Computed values

Formula; Symmetry; Case; Theory; Remark; Result
Mo2Pd3; I4/mmm; -; MEAM (force field); doubtful: it relaxed to a cell whose proportions differ from the given one's by over 8%; "elastic constant C44 114.4 GPa; Poisson's ratio (Hill average) 0.377; longitudinal speed of sound in a polycrystal 5.277 km/s; transverse speed of sound in a polycrystal 2.344 km/s; elastic Debye temperature 319.5 K"
Fe2Co; P-3m1, trigonal; Ga(Co), 1 out of 9; PBEsol; -; substitution energy -0.63 eV
Ba2GeBi2; C2/m, monoclinic; -; PET-OMat-S+D3(BJ) (machine-learned potential); -; "shear modulus (Hill average) 13.37 GPa; Young's modulus (Hill average) 35.16 GPa; Poisson's ratio (Hill average) 0.315; longitudinal speed of sound in a polycrystal 2.665 km/s; transverse speed of sound in a polycrystal 1.385 km/s; elastic Debye temperature 139.2 K"
Co5Pt7; Cm; Ni substituting for Co (site 4 of 5), 1 in 15; r²SCAN+rVV10; doubtful: it includes the strain energy of another functional's geometry; substitution energy 0.09 eV
WZ indium monoarsenide; -; Pd(In), doped with 5.56% palladium; HSE06; doubtful; "net spin moment of the cell 0.250 μB; largest spin moment on one atom 0.059 μB"
Sn2PtSe6; P-31m; sheet, 1 layer; optB88-vdW; -; electron affinity 4.82 eV
Ru4Rh3; P63/m; neutral Ru vacancy (next to 5 Rh and 7 Ru), 28-atom cell, Ru-rich; r²SCAN+SOC; doubtful: it includes the strain energy of another functional's geometry; formation energy 2.14 eV
SrPdAuAsSb; P4/nmm, tetragonal; -; HSEsol; -; volume 22.1 Å³/atom
LaTiPO; P4/nmm, tetragonal; Y(La), 1 out of 8; r²SCAN+SOC; -; substitution energy 0.08 eV
BaCaSi; Pnma, orthorhombic; (100) face, thickness t = 12.7 Å; PBEsol; -; surface energy 0.90 J/m2
GaSBr; Pmn21; sheet, 3 layers; LDA; -; computed smallest direct gap 2.114 eV
Mg4Pd5Cu; P4/mmm, tetragonal; (110) face, thickness t = 8.9 Å; HSE06; doubtful; density of states within about 0.2 eV of the Fermi level 0.341 states/eV per atom
dititanium carbide; I41/amd, tetragonal; vanadium-for-Ti substitution, 1 out of 16; LDA; -; density of states within about 0.4 eV of the Fermi level 0.571 states/eV per atom
Nb2Mo3S7Se3; -; neutral S vacancy (site 6 of 7) in a sheet, 30-atom cell; HISS; doubtful; ionization energy 6.52 eV
Cu2SiSe3; Cmc21, orthorhombic; (100) face, thickness t = 11.5 Å; HSE06; -; surface energy 0.14 J/m2
tetragonal yttrium dicarbide; -; (001) face, thickness t = 12.3 Å; r2SCAN; -; "mean distance to the nearest neighbour 1.658 Å; distance between the film's outermost nuclei 10.53 Å; shortest distance between two atoms 1.289 Å"